A Zn atom (bonded to 4 O at 1.97 to 2.04 Å) in amorphous In-Zn oxide (In:Zn = 2:1) (defect-free, quenched sample 8) was studied in r2SCAN with semicore states (remark: such values missed their lab check; a learned potential made the glass), where its ⁶⁷Zn quadrupolar coupling constant C_Q equals 31.6 MHz. Within harmonic transition-state theory on RPBE//rev-vdW-DF2, the reaction Rh(acac)(cod)* → Rh(cyclo[CCH2CH2CHCHCH2CH2CH])(acac)* + H* on Rh(211) precovered with 11.2 B per nm² (1.78 nm² cell, acac: acetylacetonate, cod: 1,5-cyclooctadiene) (remark: may be too fast, as any rise to the separated fragments isn't counted) is found to have a log10 of the reactive sticking probability at 300 °C of -16.4. Ge diffusing by the vacancy mechanism in Ti2AlN in P63/mmc (substitutional on the Al site, paired with V_Al) was studied in RPBE on r2SCAN geometries (remark: not checked against measurements; activation energies built on it missed their lab check), where its in-plane migration barrier, (001) plane equals 0.75 eV and its highest transition-state energy among the impurity hops, referenced to the ground-state impurity–vacancy complex equals 0.55 eV. An O atom (neighbours Ga at 1.79 Å (which has 4 O), Zn at 1.90 Å (4 O), Zn at 1.90 Å (4 O); 3.62 Å from the defect) at an O vacancy holding one H (charge -1; as H on metal; the missing O was bonded to 1 In, 1 Ga and 1 Zn; nearest metals Ga at 1.8 Å, Zn at 2.5 Å, In at 2.6 Å, Zn at 3.0 Å and In at 3.5 Å) in amorphous In-Ga-Zn oxide (In:Ga:Zn = 4:2:3) was studied in HSE06 on r2SCAN geometries (remark: such values missed their lab check; a learned potential made the glass; it may ionize in a larger cell; metals trap two of the electrons, and in HSE06 such forms are almost never as stable as charge +1), where its ¹⁷O quadrupolar coupling constant C_Q equals 4.28 MHz and its η (EFG) equals 0.44. Within r²SCAN, Cu diffusion along the coincidence interface of Ru(0001) with N-terminated WC-type TaN(0001) (16:13 coincidence cell, rotation angle 13.9°, TaN strained by 2.2% and 2.2%) (remark: this method missed its lab check; an idealized interface; not relaxed in its magnetic state) is found to have a [2-1-10] diffusion activation energy, migration plus any defect formation of 2.54 eV, a [01-10] diffusion activation energy, migration plus any defect formation of 2.54 eV, an activation energy difference relative to bulk diffusion, along the easiest direction of -2.20 eV and a difference between grain-boundary and bulk activation energies plus segregation energy (lowest-barrier direction) of -3.10 eV. An ordered alloy with Se on 1 of 8 As sites in GaAs in F-43m (neutral Ga8As7Se cell of symmetry F-43m, in tension along [111], other stresses relaxed) was studied in r²SCAN, where its separation of the gallium–selenium neighbours most extended by the load at 12.5% applied tensile strain equals 2.971 Å, its separation of the gallium–selenium neighbours most extended by the load at 13.2% applied tensile strain equals 3.114 Å, its separation of the gallium–selenium neighbours most extended by the load at 13.8% applied tensile strain equals 3.173 Å, its separation of the gallium–selenium neighbours most extended by the load at 14.4% applied tensile strain equals 3.358 Å and its separation of the gallium–selenium neighbours most extended by the load at 15% applied tensile strain equals 3.549 Å. Within r2SCAN + Kubo-Greenwood on PBEsol geometries, randomly distributed substitutional Si on Al sites in Al3Sc in Pm-3m (concentration 8% on the aluminum sublattice, 5.8 per 100 sites overall, frozen ions, orientationally averaged) is found to have a residual electrical resistivity of 11.6 micro-ohm cm and a residual resistivity per unit defect concentration of 2.0 μΩ cm per % of sites. Within HSE, a Si dangling bond (backed by three O) with As in place of the Si near the interface of SiO2 on Si(110) (4.3 Å into the amorphous SiO2 from interface 2) (remark: one site in one model; shallow levels aren't counted) is found to have a stable charge state throughout the Si band gap of 0.00 e.